Calculated properties

We ran r2SCAN+rVV10 on orthorhombic Cs₂NiS₄Ta (space group Fddd, no. 70) and found that its net magnetic moment μ is 0.0 μB per atom.

When orthorhombic Au₅Ca₆Sb (space group Immm, no. 71) is calculated with r2SCAN meta-GGA, the ε′(633 nm) is -4.6 and the imaginary part of the dielectric constant at a wavelength of 633 nm is 13.

We ran r2SCAN meta-GGA on tetragonal In₂NiRh (space group P4/mmm, no. 123) and found that its average QTAIM charge of Ni is -0.31 e, its average QTAIM charge of Rh is -0.75 e and its average QTAIM charge of In is 0.53 e.

When orthorhombic CaIn₆Sn₅ (space group Immm, no. 71) is calculated with r2SCAN meta-GGA, the average QTAIM charge of Ca is 1.35 e, the average QTAIM charge of In is -0.05 e and the average QTAIM charge of Sn is -0.21 e.